Computed values

r2SCAN predicts that In_i in a-SiCN:H ([H] = 21 at.%) (charge q = +1, E<sub>F</sub> − E<sub>VBM</sub> = E<sub>g</sub>/2, mean of the per-cell minimum-energy sites) (remark: not checked against measurements; the glass is a bond-switching model; the guest binds to a flaw of the glass in some cells; the glass settled further in some cells) has an E<sub>sol</sub> (ref. bulk In) of 1.16 eV and a solution energy (atomic In reference) of -1.24 eV.

r2SCAN predicts that N on O's site with added F near the interface of amorphous SiO2 on amorphous InGaZnO4 (3.0 Å into the amorphous InGaZnO4 from interface 1) (remark: one site in one model; a metastable level in HSE06; the glass itself may hold the carrier; includes a wider rearrangement of the stack; an unsure charge correction; its depth differs with its charge; the same calculation in HSE06 missed its lab check) has an ε(+6/+5) − E<sub>VBM</sub>, a-InGaZnO<sub>4</sub> of 0.68 eV, an ε(+3/+2) − E<sub>VBM</sub>, a-InGaZnO<sub>4</sub> of 1.05 eV and an ε(+2/+1) − E<sub>VBM</sub>, a-InGaZnO<sub>4</sub> of 1.27 eV.

PBEsol predicts that an atomic P adsorbate on the (111)-oriented surface of copper (Cu) (Fm-3m) (unreconstructed vicinal (332), close-packed B-type steps (triangular microfacet), terrace width 11.7 Å, one P per 7.6 Å of step length, P at a step site bound to 1 step-foot, 2 step-edge and 2 terrace Cu) (remark: converged only to about 0.04 eV) has a WF shift vs. the pristine surface of 0.20 eV.

LDA gives a parallel bilayer of CdI2-type ZnCl2 on PtS2 midway between AbC AbC and AbC BcA stacking (anion positions in capital letters, lowest plane first, strained to remove the lattice mismatch) (remark: not checked against measurements) an E<sub>rel</sub> (reference: AbC AbC stacking) of 12.32 meV per unit cell, a perpendicular distance between facing atomic planes of neighbouring layers of 3.057 angstrom and an electrostatic potential offset between vacuum plateaus (top minus bottom) of 177.8 mV.

ωB97X-D3(BJ) predicts that gaseous MgCp(SiMe3)⁺ (doublet, cation of: (cyclopentadienyl)(trimethylsilyl)magnesium) has a Mg Hirshfeld charge of 0.60 e, a net Hirshfeld charge on the C₅H₅ ligand of -0.06 e, a Hirshfeld group charge on the trimethylsilyl (TMS) ligand of 0.46 e, a Hirshfeld N<sub>α</sub> − N<sub>β</sub> for the Mg atom of 0.30, a Hirshfeld spin population of the cyclopentadienyl (Cp) group of 0.03 and a Hirshfeld spin density on the TMS ligand of 0.67.

HSE06 on r²SCAN geometries gives an O atom (bonded to 1 In and 3 Zn; 3.35 Å from the defect) at interstitial H (charge -1; as H on metal; nearest metals Zn at 1.7 Å, Zn at 1.8 Å, Zn at 1.9 Å, Zn at 2.4 Å and Ga at 3.1 Å) in amorphous mixed oxide of indium, gallium and zinc in the atomic proportions 1:3:6 (remark: such values missed their lab check; a learned potential made the glass; usually not the lowest form at this charge; includes a lasting rearrangement of the glass) a nuclear quadrupole coupling constant C_Q of ¹⁷O of -2.60 MHz.

r²SCAN+rVV10//rev-vdW-DF2 predicts that the reaction MoOCl4* + Al* → MoOCl3* + AlCl* on Mo(110) precovered with 14.3 Al per nm² (1.12 nm² cell) (remark: the same calculation in rev-vdW-DF2 missed its lab check on clean surfaces' barriers; it may split as it lands; only an estimate, as no saddle converged) has an activation energy E<sub>a</sub> (reference: reactants adsorbed separately) of 1.04 eV.

r²SCAN+rVV10 predicts that the etch step (*Ge)2(*GeBr)GeBr + F2(g) → (*Ge)2GeBrF + *GeBrF (F2 breaking the Ge-Ge dimer bond) on Br/Ge(100)-(2×1) with Br-Ge-Ge-Br dimers (A<sub>cell</sub> = 1.28 nm²) (remark: its k-points omit Γ, so the gap may be too wide) has a calculated electronic band gap of the thin slab prior to the step, with surface states included of 1.26 eV and a calculated thin-slab band gap including surface states after the reaction step and removal of any gaseous product of 1.25 eV.

PBEsol on r²SCAN+rVV10 geometries predicts that a free-standing (001) film of 6 cation layers cut from monoclinic (P21/c) Hf0.5Zr0.5O2 (Hf and Zr in alternate planes, 2×1 cell, bare, doped with 1 Ti for Hf per 53 Å² cell, dopants in the outermost cation layer at the face with the lower vacuum level before doping) (remark: the same calculation in r2SCAN+rVV10 missed its lab check; includes a lasting rearrangement of the host) has an E<sub>seg</sub> (vs. middle of the film, negative = favorable) of -0.920 eV per Ti.

rev-vdW-DF2//r²SCAN+rVV10 predicts that the etch step *Ga + *OH + HF(g) + H2O(g) → *Ga-F + H2O(g) + H2O(g) (HF turning OH into H2O, with H2O as the proton's relay) on hydroxylated β-Ga<sub>2</sub>O<sub>3</sub>(010) (5.8 nm⁻² terminal OH, 5.8 nm⁻² bridging OH) (A<sub>cell</sub> = 1.37 nm²) (remark: not checked against measurements; a barrierless path may exist; a higher saddle may lie on the way; the saddle covers only a later part of the step; the saddle covers only part of the step) has an energy barrier for the back reaction from the adsorbed product complex of 0.09 eV.

CCSD(T)//ωB97X-D3(BJ) gives the gas-phase reaction B(CH<sub>3</sub>)<sub>3</sub> + CH<sub>3</sub>CH<sub>2</sub>OH → B(CH<sub>3</sub>)<sub>2</sub>(OCH<sub>2</sub>CH<sub>3</sub>) + CH<sub>4</sub> a 298 K reaction enthalpy of -145.3 kJ mol⁻¹.

LAK on r²SCAN geometries predicts that an O atom (bonded to 1 In and 2 Ga; 2.74 Å from the defect) at an O vacancy with one H 2.2 Å away (charge -1; as H on metal; the missing O was bonded to 2 In and 2 Ga; the metals nearest to the vacant site are In at 1.5 Å, Zn at 1.7 Å, In at 2.3 Å, Ga at 2.8 Å and Ga at 3.7 Å) in amorphous mixed oxide of indium, gallium and zinc in the atomic proportions 4:2:3 (remark: such values missed their lab check; a learned potential made the glass; metals trap two of the electrons, and in HSE06 such forms are almost never as stable as charge +1) has a nuclear quadrupole coupling constant C_Q of ¹⁷O of 4.94 MHz.

HSE06 on r²SCAN+rVV10 geometries gives a complex of one Hf-site Al dopant and one O vacancy at the (011)-oriented head-to-tail 90° domain wall of polar orthorhombic HfO<sub>2</sub> (Pca21) (a twin that exchanges b and c, by the operation (a,c,b), charge +1, defect at (0.5, 0, 0.5) and (0.25, -0.25, 0.75) of the non-polar parent's cell, 3-fold O site, one defect per 74 Å² of wall, wall moving with oxygen staying in its cation tetrahedron) (remark: not checked against measurements) an energy barrier for moving the defect-free domain wall over the same wall area of 0.060 eV.

PBEsol ΔSCF on r²SCAN+rVV10 geometries predicts that an F atom (bonded to Mo; accepting an H bond from O; one of 4 alike) of intact adsorbed MoF6 on hydroxylated h-La<sub>2</sub>O<sub>3</sub>(0001) with 10.0 OH nm⁻² (θ = 0.83 nm⁻²) (remark: its lab check passed, but had no case like this; one of several forms of this termination; the surface is metastable, as it has a lower form; a bond of the surface opens; a little less sure, as it converged slowly) has a binding energy E<sub>b</sub> of the fluorine 1s level with respect to the vacuum level of the surface without adsorbates (calibrated to one measured line) of 688.56 eV.

PBEsol + spin-orbit coupling + Landauer transport predicts that Cu solute at the Ir Σ5(310)[001] STGB (fcc) (on Ir sites, solute coverage 4.28 atoms/nm²) (remark: the same calculation in r2SCAN missed its lab check on pure metals' clean boundaries; may not be converged) has a ΔRA relative to the clean boundary of -0.062 fΩ m², a specific resistance of 0.764 fΩ m², an average electron reflection coefficient of 59.8 % and a Landauer–Büttiker conductance per unit area of 0.7831 ×10¹⁵ S/m².

rev-vdW-DF2//r²SCAN+rVV10 gives a neutral Mg atom on Ga's site in clean GaAs(111)B-2×2 (1.66 nm² cell) (remark: r2SCAN+rVV10 missed its lab check; may include the trapping of the dopant's carrier) a segregation energy from the 6th to the 2nd atomic layer, negative if favorable of 0.19 eV and a ΔE(6→4), negative when favorable of -0.09 eV.

PBEsol on HSE06 geometries predicts that the Sn<sub>Hf</sub>–N<sub>O</sub> center in monoclinic hafnium dioxide (charge 0, spin 1/2, on the O site with 3 Hf at a mean 2.08 Å, about C1 symmetry, nucleus: N with 1 Sn at 2.06 Å and 2 Hf at 2.16 to 2.19 Å, part of the defect and with the most spin) (remark: this charge is never the stable one) has a ¹⁴N isotropic hyperfine coupling constant of 17.3 MHz, a dipolar hyperfine coupling T of ¹⁴N (A∥ = A<sub>iso</sub> + 2T) of 34.9 MHz, an e²Qq/h (¹⁴N) of 5.18 MHz and a Voronoi atomic spin population ρ of 0.807 electrons.

DD-RSH-CAM gives In<sub>Nb</sub> in ferroelectric LN (remark: this charge state isn't settled) an off-center displacement of In (charge state +1) of 0.24 angstrom.

r2SCAN gives Se<sub>Zn</sub> in zinc(II) selenide (ZnSe) (spin magnetic moments of 0 and 1 μB in charge states +2 and +1, respectively) (remark: one charge would lose its carrier to a band; this method missed its lab check) a charge-state transition level (+2/+1) referenced to the VBM of -0.09 eV and a charge-state transition level (+2/+1) under the CBM of 1.96 eV.

HSE06 ΔSCF on r²SCAN+rVV10 geometries gives an O atom (in C3H9O4Si; bonded to O and C) of the adsorbed product of the step O-SiHMe(OEt)* + O3 → O-SiH(OEt)(OOOMe)* (earlier: SiHMe(OEt)2 binds at O-H and loses OEt as EtOH) on α-cristobalite SiO<sub>2</sub>(101) surface with 4.9 single silanol groups per nm² (θ = 0.61 nm⁻²) (remark: its lab check passed, but had no case like this; the product may have lower forms; less sure, as electrons probably drifted into a level that the hole pulls down) a binding energy E<sub>b</sub> of the oxygen 1s level with respect to the vacuum level of the surface without adsorbates (calibrated to one measured line) of 539.72 eV and a XPS chemical shift of O 1s from the substrate component of 1.77 eV.

optB88-vdW//rev-vdW-DF2 gives the dissociation step *CH<sub>3</sub>OH → *CH<sub>3</sub> + *OH on O/Ru(10-15) with 8.9 O atoms per nm² already on the surface (slab cell with a surface area of 1.35 nm²) (remark: the same calculation in rev-vdW-DF2 missed its lab check on clean surfaces' barriers; the layer rearranges into a higher form than its reference, and a lower one may exist; the search may have missed a lower arrangement of the layer) an activation energy of the reverse reaction from the separately adsorbed products of 1.62 eV.

rev-vdW-DF2 predicts that the band of the bend of SiH bonded to three Si (the lower in wavenumber of 2 such; one mode per cell) at the reacting site after the step BH3(g) → BH2* + H* (at neighbouring atoms of two dimers in one row (bare Si and bare Si)) on otherwise H-covered Si(001)-2×1 (2.4 nm² cell) (remark: not checked against measurements; the product may have lower forms) has an infrared band strength per cell for out-of-plane polarisation of 0.1 km/mol.

r²SCAN+rVV10//rev-vdW-DF2 gives CHCHCHCHCH/Pt(111) (remark: the same calculation in rev-vdW-DF2 missed its lab check) a formation energy relative to CH<sub>4</sub>(g) and H<sub>2</sub>(g) of 4.52 eV.

ωB97M-V//r²SCAN+rVV10 gives the reaction Sc* + 3 H(Me2amd)(g) → Sc vacancy holding 3 H + Sc(Me2amd)3(g) (Me2amd = N,N'-dimethylacetamidinate) at a top Sc atom (originally bonded to 5 O) on bare bixbyite Sc2O3(111) (1.67 nm² cell) (remark: r2SCAN+rVV10 missed its lab check on which materials etch) an overall reaction energy per atom removed of 0.88 eV.

RPBE//r²SCAN+rVV10 predicts that the etch step *WBr4 + *Br → WBr5(g) (the W is an adatom, and takes Br from the terrace) on W(110) with 3.5 Br per nm² on its terrace (1.13 nm² cell) (remark: not checked against measurements; a structure isn't fully relaxed; other bonds change too; the open-shell product is less sure) has a desorption energy of the gaseous product from its lowest adsorbed form found of 3.48 eV.

BEEF-vdW on rescaled rev-vdW-DF2 geometries predicts that O migration toward the Co/Si-terminated (110) face of CoSi<sub>2</sub> from just beneath it (O coverage 1.2 nm⁻², lowest-energy subsurface site (depth ≤ 2.15 Å) → lowest-energy adsorption site) (remark: not checked against measurements; a lower route may have been missed) has an effective barrier for the overall process, ZPE not included of 0.70 eV.

ωB97M-V/C-PCM//B3LYP-D4 gives the aqueous cleavage of the Si-N bond of Si(OH)3-NHSiH3 (a cluster model of silicon nitride) by OH⁻ (1 further explicit water, etchant at 1 mol/L, associative path) (remark: this method missed its lab check; with so few waters the separated reactants lie too high, so the etchant seems too reactive) a G<sub>rel</sub> of the reactant complex (RC) at 25 °C, with the infinitely separated reactants set to zero of -36.3 kJ mol⁻¹, a free energy of TS1 (Si–O formation with H transfer) relative to the isolated reactants at 25 °C of 9.4 kJ mol⁻¹, a Gibbs free energy of the first intermediate (adduct) relative to the separated reactants at 25 °C of -27.6 kJ mol⁻¹, a Gibbs free energy of the second transition state (H transfer) relative to the separated reactants at 25 °C of 15.6 kJ mol⁻¹, a Gibbs free energy of the second intermediate (adduct) relative to the separated reactants at 25 °C of 16.7 kJ mol⁻¹ and a product-complex free energy at 25 °C, referenced to the free reactants of -59.9 kJ mol⁻¹.

rev-vdW-DF2 predicts that an ordered monolayer of the carboxylic acid C7H6O2 (R-COOH → RCOO* + H*, R = phenyl, H* on a surface anion) on clean (001) surface of monoclinic ZrO<sub>2</sub> (2-molecule cell, 2.48 molecules/nm²) (remark: includes a rearrangement of the surface) has a mean number of adsorbate–substrate bonds of 2 per molecule and a mean bonding distance between oxygen in the molecule and zirconium in the surface of 2.21 angstrom.

HSE06 gives Mn on Ga's site next to a vacancy of Ga in wurtzite GaN (P63mc) (in its lowest form at each charge) (remark: the spin is unsure; not checked against measurements) a ΔE<sub>f</sub> (q = -1, E<sub>F</sub> = E<sub>VBM</sub>) at a hydrostatic volume change ΔV/V<sub>0</sub> = -1.5% of 40 meV, a ΔE<sub>f</sub> (q = -1, E<sub>F</sub> = E<sub>VBM</sub>) at a hydrostatic volume change ΔV/V<sub>0</sub> = +1.5% of -57 meV, an E<sub>form</sub>(ε<sub>biax</sub> = -2%) − E<sub>form</sub>(ε<sub>biax</sub> = 0), (001) plane, q = -1, E<sub>F</sub> = E<sub>V</sub> of 133 meV, an E<sub>form</sub>(ε<sub>biax</sub> = +2%) − E<sub>form</sub>(ε<sub>biax</sub> = 0), (001) plane, q = -1, E<sub>F</sub> = E<sub>V</sub> of -411 meV, an E<sub>form</sub>(ε = -1%) − E<sub>form</sub>(ε = 0), uniaxial σ ∥ [100], q = -1, E<sub>F</sub> = E<sub>V</sub>, lowest-energy orientation of -25 meV and an E<sub>form</sub>(ε = +1%) − E<sub>form</sub>(ε = 0), uniaxial σ ∥ [100], q = -1, E<sub>F</sub> = E<sub>V</sub>, lowest-energy orientation of -104 meV.

RPBE on rescaled r²SCAN geometries gives a substrate-free layer, 1.08 nm thick, parallel to the (0001) plane of osmium (Os) (P6<sub>3</sub>/mmc) (5 atomic layers thick, top surface covered by an ordered hydrogen overlayer at 7.7 atoms nm⁻², T = 300 K, current ∥ [11-20]) (remark: not checked against measurements) a ballistic conductance per unit width of 19.3 G₀/nm, a ballistic conductance normalised to cross-sectional area of 1.37 ×10¹⁵ S/m², a ballistic conductance per unit area normalised by its bulk value of 1.18, a relative conductivity σ/σ<sub>bulk</sub> (constant-τ approximation, same τ for both) of 0.836 and a fraction of the adsorbate-free film's ballistic conductance along the same lattice direction of 0.882.

TASK on r²SCAN geometries gives Ce-doped Zn<sub>2</sub>SnO<sub>4</sub> (P<sub>4122</sub>), 6.25% Ce_Zn, 1.5×10²¹ cm⁻³ (periodically repeated neutral dopants, site with 4 O neighbors and point symmetry 2, r2SCAN lattice constants of the pristine host, no SOC) (remark: the same calculation in HSE06 missed its lab check) a calculated band gap change of the undoped host at the same electron concentration in a jellium background of -0.055 eV, a shift of the absorption edge to higher energy in the dopant-free host with the same number of extra electrons in jellium of 1.244 eV, a m*<sub>e</sub>,opt of the undoped host at matched carrier density with jellium compensation of 0.481 m_e and an unscreened free-carrier plasma energy of the undoped crystal with as many electrons and a uniform neutralising background of 2.10 eV.

PBEsol predicts that cleavage through a sheet of Au on Co sites in the (0001) plane of Co (P63/mmc) (4.78 Au per nm² or 1 per 4 primitive cells of the plane, neutral cell, cut between atomic planes 1.98 Å apart) (remark: not checked against measurements) has a change in work of separation per Au solute atom vs. the undoped crystal, without surface relaxation of -0.96 eV, a σ<sub>max</sub> of the rigid traction–separation curve of 32.3 GPa and a relative change in peak traction with respect to the pure crystal of -11.1 %.